Computed values

| crystal | symmetry | case | theory | remark | result |
|---|---|---|---|---|---|
| monoclinic zirconia | P21/c | Pd_{Zr}, charge +2, spin 1, about C1 symmetry, nucleus: O with 4 Zr at 2.16 to 2.33 Å, 3.99 Å from the atom with the most spin | DFT-HSE06 | a lower, rearranged state exists | net p spin on the atom (in its PAW sphere) 0.024 electrons |
| CaMgSi2O6 with an amorphous structure | - | reaction Mg-O + NH3 → Mg-NH2 + H-O of one molecule with one Mg-O bond, at one 2.1 Å bond picked for a low transition state, with the attacked Mg bonded to 5 O, and the leaving O to 1 Si, 2 Mg and 1 Ca at angles of 94°, 96° and 163° to the bond | PBE0-D3(BJ) on r2SCAN+rVV10 geometries | not checked against measurements; a learned potential made the glass; other bonds change too; the search is unsure in glasses with a metal | energy of the molecule beside the bond before it reacts (relative to the free gas and the empty glass) -0.53 eV |
| wurtzite AlN alloyed with Mg and Ti at 16.7% and 16.7% of the cation sites, respectively | - | (0001) thin film, in-plane biaxial strain +1%, one Al32Mg8Ti8N48 quasirandom supercell, homogeneous ferroelectric switching along the path through the planar h-BN-like configuration | DFT (LDA) | the same calculation in r2SCAN+rVV10 missed its lab check; real films switch at far lower fields | intrinsic coercive field from the path's steepest slope (forward) 16.3 MV/cm; intrinsic coercive field from the path's steepest slope (backward) 16.0 MV/cm |
| N dangling bond plus added H (two Si back-bonds) near the Si3N4/Al0.25Ga0.75N polar-face interfaces | - | Si3N4/Al0.25Ga0.75N interface #2 (N-polar, (000-1)), 4.6 Å on the amorphous Si3N4 side | HISS | one site in one model; shallow levels aren't counted; a lower structure may be missing | stable charge across the gap of Al0.25Ga0.75N 0.00 e |
| glassy In2O3 | - | O atom (neighbours In at 2.08 Å (which has 5 O), In at 2.17 Å (6 O), In at 2.20 Å (6 O), In at 2.58 Å (6 O)), defect-free, melt-quenched sample 5, broadened by 1 eV, energy scale aligned to the experimental peak of ZnO | r2SCAN with half a core hole | such values missed their lab check; a learned potential made the glass | onset of the O K-edge absorption (where the cross-section reaches 0.25 Mb) 531.29 eV; centroid of the O K-edge absorption (over 528 to 548 eV) 537.90 eV; peak energy of the O K-edge absorption (1st of 2 peaks) 533.7 eV; peak energy of the O K-edge absorption (2nd of 2 peaks) 537.7 eV |
| near-interface Si vacancy in SiO2/Si0.75Ge0.25(110) with the Si0.75Ge0.25 strained to match Si | - | depth in Si0.75Ge0.25 = 6.5 Å relative to interface 2, first-shell neighbours 2×Ge, 2×Si | DFT-r2SCAN | one site in one model; one charge is only metastable; a nearby site is lower; a lower state of another sort isn't counted; the same calculation in HSE06 missed its lab check | transition level above valence band of Si0.75Ge0.25 (-1/-2) 0.71 eV |
| short-circuited Pt(111)/wurtzite Al0.86B0.14N(0001)/Pt(111) capacitor | - | 8 cation layers thick, ordered alloy with minority cations in zigzag chains, fcc Pt strained to match the film, abrupt interfaces, single domain | r2SCAN+rVV10 | not checked against measurements | mean out-of-plane polar cation-anion offset in the bulk 0.56 Å |
| RhCl* on Si-terminated RhSi(011) (MnP prototype, b < a < c) at a preadsorbed Cl coverage of 3.8 nm⁻² | - | surface cell area 1.58 nm² | r2SCAN+rVV10//rev-vdW-DF2 | the same calculation in rev-vdW-DF2 missed its lab check on clean surfaces | formation energy (against Rh(s), HCl(g) and H2(g)) -0.80 eV |
| the reactant complex of the gas-phase protolysis RuCl2(CO)3 + N2H4 → Ru(NH2NH)Cl(CO)3 + HCl | - | singlet | r2SCAN-D4//ωB97X-D3(BJ) | not checked against measurements | enthalpy at 298 K relative to the separated reactants -171.4 kJ/mol |
| H-terminated (111) face of diamond, one H on every top C atom | - | ordered monolayer of the alkyne C10H18 (C-H* + R-C≡CH → C-CH=CHR*, R = octyl), packing density 5.21 molecules/nm², 2 per supercell | rev-vdW-DF2 | not checked against measurements | reaction energy per molecule (from the uncoated surface and the gas, negative if favourable) -1.84 eV; reaction energy per area (from the uncoated surface and the gas, negative if favourable) -9.6 eV/nm² |
| interstitial O near the Si(001)/HfO2 interface | - | 0.9 Å into the amorphous HfO2 from interface 2, the lower (001) face of Si against HfO2, bonded to 1 Hf + 1 Si at charge 0, bonded to 1 Hf + 1 Si at charge -2 | DFT-HSE06 | one site in one model; one charge is only metastable; its rebonding leaves an atom further out short of a bond; the defect moves or rebonds away from this site; this method missed its lab check; includes rebonding | vertical level above valence band of Si (charge -1 to 0) 0.10 eV; relaxation energy after the vertical transition (charge -1 to 0) 3.19 eV; mass-weighted displacement ΔQ between the charge states (0/-1) 12.3 amu^½ Å |
| CuAu-type In0.5Ga0.5As | - | Te_{As}, chemically ordered alloy, most stable configuration at every charge state | DD-r2SCAN | not checked against measurements | relaxation volume (charge +1, Fermi level at the valence band top) 15.0 Å³; relaxation volume (charge +1, Fermi level at the conduction band bottom) 31.0 Å³; slope of the formation energy with tensile biaxial strain in the (001) plane (charge +1, Fermi level at the valence band top) -100 meV/%; slope of the formation energy with tensile strain under uniaxial stress along [100] of the tetragonal cell (charge +1, Fermi level at the valence band top, minimum over orientations) -58 meV/%; slope of the formation energy with tensile strain under uniaxial stress along [100] of the tetragonal cell (charge +1, Fermi level at the valence band top, maximum over orientations) -40 meV/% |